Simulation summary

At the DFT (LDA) level, Ca1 O2 Y2 [No. 139] shows a calculated energy gap of 0.0 eV.

At the DFT-PBEsol level, the (101) surface of Sr3Mg2 [P4/mmm] (12.3 Å film) shows a calculated energy gap of 0.0 eV.

At the HISS+SOC level, the (1 0 0) facet of Au1 Ba1 Ni1 Sn2 [No. 129] (9.4 Å film) shows a calculated energy gap of 0.0 eV.

According to HSE06+D3(BJ), a two-dimensional structure of Hf2 Te6 V1 [No. 12] (2 layers) has a calculated energy gap of 0.0 eV.

According to hybrid DFT (HSE06), ordered YGa0.2Al0.8 [No. 123] has a calculated energy gap of 0.0 eV.

At the hybrid DFT (HSE06) level, the (0 1 0) facet of Au5 Ca6 Pd1 [No. 65] (15.1 Å film) shows a calculated energy gap of 0.0 eV.

At the hybrid DFT (HSE06) level, the (1 1 0) facet of ordered Mg0.2Cd0.8O [No. 139] (4.6 Å film) shows a calculated energy gap of 1.4 eV.

According to DFT (r2SCAN), the (11-20) surface of Sc2In3N5 [R3m] (7.0 Å film) has a calculated energy gap of 1.2 eV.

According to HISS, the (101) surface of Sr2Sb2Te [I4/mmm] (16.6 Å film) has a calculated energy gap of 0.4 eV.

According to hybrid DFT (HSE06), the (11-20) facet of Pb2 S1 Sn1 Te2 [No. 164] (8.8 Å film) has a calculated energy gap of 1.2 eV.

At the DFT-PBEsol level, C4 Cr1 Mo4 Ta1 [No. 10] shows a calculated energy gap of 0.0 eV.

At the GW (G₀W₀@PBE) level, Al1 Cl3 [No. 148] shows a calculated energy gap of 8.2 eV.